a bilayer of GaSe-type GaInTe2 (Te-In-Ga-Te from the bottom) on GaSe-type GaInTe2 (Te-Ga-In-Te from the bottom) midway between AbbA BccB and AbbA CaaC stacking (sites lettered from the bottom, anions in capitals) was studied in LDA (remark: not checked against measurements), where its total energy relative to the AbbA BccB-stacked bilayer equals 23.83 meV per unit cell and its vdW gap d_vdW (atomic plane to atomic plane) equals 3.329 angstrom.